Calculated properties

the HfCl4 adsorption complex on an amorphous SiO2 surface carrying Si-CH3 groups (4.1 groups/nm²) (adsorbed as the whole molecule, 0.69 per square nanometre) was studied in rev-vdW-DF2//r2SCAN+rVV10 (remark: not checked against measurements; one small patch, and a learned potential made the glass; at best metastable, as a reacted form is lower in r2SCAN+rVV10), where its adsorption energy (negative if bound) equals -0.76 eV. Zr(NEtMe)4 adsorbed on Si(110), with one H on each top Si atom (adsorbed as the whole molecule, 0.60 per square nanometre) was studied in HSE06-D3//r2SCAN+rVV10 (remark: not checked against measurements), where its adsorption energy (negative if bound) equals -0.83 eV.